First-principles data

A $\mathrm{Al_{i}}$ center in PdAl in P2$_1$3 (in an interstitial hole (non-split), lowest formation energy among the sites found) was studied in PBEsol + dilute-defect thermodynamics (remark: not checked against measurements), where its effective defect formation energy E$_f$,eff from the local Arrhenius slope of concentration at 300 °C, stoichiometric compound equals 3.84 eV, its Arrhenius formation energy at 300 °C in Al-rich material (0.2 at.% excess Al) equals 3.04 eV and its Arrhenius formation energy at 300 °C in Pd-rich material (0.2 at.% excess Pd) equals 4.63 eV. Interstitial C in 2H-WSe2 in P63/mmc (with the pure elements as reservoirs) was studied in HSE (remark: a lower state may be missing; not checked against measurements), where its formation energy with the Fermi level at midgap equals 3.73 eV, its thermodynamically stable charge state at E$_F$ = E$_{VBM}$ + E$_g$/2 equals 0.00 e, its defect formation energy ΔH$_D$,q (q = 0, E$_F$ = E$_V$) equals 3.73 eV, its defect formation energy ΔH$_D$,q (q = -1, E$_F$ = E$_V$) equals 4.54 eV and its defect formation energy ΔH$_D$,q (q = -2, E$_F$ = E$_V$) equals 5.72 eV.